Simulation summary

The initial uptake of (cyclopentadienyl)tris(dimethylamido)hafnium with no inhibitor on bare Cu(111) vs. monoclinic ZrO2(-111) hydroxylated to 4.5 nm⁻² bridging OH (precursor partial pressure 10 Pa) was studied in transition-state theory on rev-vdW-DF2//r2SCAN+rVV10 (no better than guessing on published processes) (remark: this method missed its lab check on sticking probabilities; first steps on ideal surfaces, not a film's selectivity; this approach missed its lab check on selectivity; uptake on Cu(111) may be too high), where its log10 of the uptake rate ratio of Cu(111) to ZrO2 at 150 °C equals -0.9, its log10 of the uptake rate ratio of Cu(111) to ZrO2 at 250 °C equals -0.2 and its log10 of the uptake rate ratio of Cu(111) to ZrO2 at 350 °C equals 0.4.